NaCu<sub>2</sub>SiS<sub>2</sub>F<sub>3</sub> (P-4, No. 81), element: Si | r2SCAN-L | mean σ<sub>iso</sub>(²⁹Si): 379 ppm | range of ²⁹Si NMR shieldings across sites: 207 ppm